DFT results

According to the study of doping limits (r2SCAN, against HSE06's band edges), Al1 In1 P4 Tl2 (I-4) has a p-type dopability limit above the valence band edge of 0.16 eV and a CBM energy minus n-type Fermi-level pinning energy of -0.39 eV. According to the study of doping limits (r2SCAN, against HSE06's band edges), Al3 P5 Sn1 Zn1 (P1) has a p-type dopability limit above the valence band edge of 0.64 eV, a CBM energy minus n-type Fermi-level pinning energy of 0.59 eV and a lower of the n-type and p-type doping limits of 0.59 eV. According to the study of doping limits (r2SCAN+rVV10, against HSE06's band edges), Cd3 Hg1 Te4 (I-42m) has a p-type dopability limit above the valence band edge of -0.22 eV and a CBM energy minus n-type Fermi-level pinning energy of -0.10 eV. At the the study of doping limits (r2SCAN+rVV10, against HSE06's band edges) level, K2 S2 (P-62m) shows a p-type dopability limit above the valence band edge of -0.43 eV. At the the study of doping limits (r2SCAN, against HSE06's band edges) level, C1 Hf2 N4 (P-3m1) shows a p-type dopability limit above the valence band edge of 0.70 eV. At the the study of doping limits (r2SCAN, against HSE06's band edges) level, Ba2 O4 Ti1 (I4/mmm) shows a p-type dopability limit above the valence band edge of 0.86 eV and a CBM energy minus n-type Fermi-level pinning energy of -1.23 eV. At the the study of doping limits (r2SCAN+rVV10, against HSE06's band edges) level, Ga4SeS3 (P-3m1) shows a p-type dopability limit above the valence band edge of -0.62 eV. At the the study of doping limits (r2SCAN+rVV10, against HSE06's band edges) level, Bi2 S5 Sn2 (P-3m1) shows a p-type dopability limit above the valence band edge of 0.52 eV and a CBM energy minus n-type Fermi-level pinning energy of 0.44 eV. According to the study of doping limits (r2SCAN+rVV10, against HSE06's band edges), Mo1 Se4 W1 (Cmc2_1) has a p-type dopability limit above the valence band edge of -1.38 eV and a CBM energy minus n-type Fermi-level pinning energy of -0.80 eV. According to the study of doping limits (r2SCAN, against HSE06's band edges), Ac1 O3 Rh1 (Pnma) has a p-type dopability limit above the valence band edge of -2.09 eV and a CBM energy minus n-type Fermi-level pinning energy of 0.37 eV. At the the study of doping limits (r2SCAN, against HSE06's band edges) level, Be1 P4 Zn1 (P2_1/c) shows a p-type dopability limit above the valence band edge of -0.29 eV and a CBM energy minus n-type Fermi-level pinning energy of -0.48 eV. According to the study of doping limits (r2SCAN+rVV10, against HSE06's band edges), MgZn3O4 (I-42m) has a p-type dopability limit above the valence band edge of -0.03 eV and a CBM energy minus n-type Fermi-level pinning energy of -1.65 eV. At the the study of doping limits (r2SCAN+rVV10, against HSE06's band edges) level, B5 C2 N5 (Cm) shows a p-type dopability limit above the valence band edge of -1.09 eV, a CBM energy minus n-type Fermi-level pinning energy of -0.48 eV and a larger of the n-type and p-type doping limits of -0.48 eV. According to the study of doping limits (r2SCAN, against HSE06's band edges), CdZnSi2As4 (I-42m) has a p-type dopability limit above the valence band edge of -0.30 eV and a CBM energy minus n-type Fermi-level pinning energy of -0.10 eV. According to the study of doping limits (r2SCAN, against HSE06's band edges), As16 Ca1 Mg7 Si8 (P1) has a p-type dopability limit above the valence band edge of 0.40 eV, a CBM energy minus n-type Fermi-level pinning energy of 0.72 eV and a lower of the n-type and p-type doping limits of 0.40 eV. According to the study of doping limits (r2SCAN, against HSE06's band edges), K2TaNbO6 (P4mm) has a p-type dopability limit above the valence band edge of 0.96 eV and a CBM energy minus n-type Fermi-level pinning energy of -1.23 eV.